Computed values

Within r2SCAN + T-matrix and Boltzmann transport, Cr on Al's site in zinc-blende AlP (F-43m) (charge +1, 2 unpaired electrons, no free-carrier scattering, 1e20 defects/cm³) (remark: this method missed its lab check on dopants that give free carriers; the defect's scattering is probably a little low; leaves out scattering by the defect's spin or reorientation) is found to have an average phonon-defect scattering rate at 1 THz due to force-constant changes only of 0.051 ns⁻¹, an average phonon-defect scattering rate at 1.5 THz due to force-constant changes only of 0.28 ns⁻¹, an average phonon-defect scattering rate at 2 THz due to force-constant changes only of 0.94 ns⁻¹, an average phonon-defect scattering rate at 3 THz due to force-constant changes only of 5.0 ns⁻¹, an average phonon-defect scattering rate at 4 THz due to force-constant changes only of 20 ns⁻¹ and an average phonon-defect scattering rate at 6 THz due to force-constant changes only of 43 ns⁻¹.

Within r2SCAN on HSE06 geometries, Mg_C–Si_C in diamond (C) (charge +1, spin 1/2, about Cs symmetry, nucleus: C with 3 C at 1.47 to 1.66 Å and 1 Mg at 1.82 Å, 2.97 Å from the atom with the most spin, mean of 2 alike) (remark: probably depends on the cell's size) is found to have a spin density integrated over the atom's Voronoi cell of 0.036 electrons.

Within r²SCAN, Ge on In's site in InAl3As4 (P-43m) (an ordered alloy) (remark: this charge state isn't settled) is found to have a closest germanium–arsenic distance, charge state 0 of 2.54 Å and a displacement of Ge from the lattice site in charge state 0 of 0.00 Å.

Within binary-encounter-Bethe (BEB) theory on Hartree-Fock orbitals with an ωB97M-V threshold, gaseous Zr(NCO)(NMe2)3 (name: tris(dimethylamido)(isocyanato)zirconium) (remark: not checked against measurements) is found to have a σ_ion (total, electron impact, 10 eV) of 1.01 Å², a σ_ion (total, electron impact, 12 eV) of 2.19 Å², a σ_ion (total, electron impact, 15 eV) of 4.62 Å², a σ_ion (total, electron impact, 20 eV) of 10.7 Å², a σ_ion (total, electron impact, 30 eV) of 20.5 Å² and a σ_ion (total, electron impact, 50 eV) of 29.1 Å².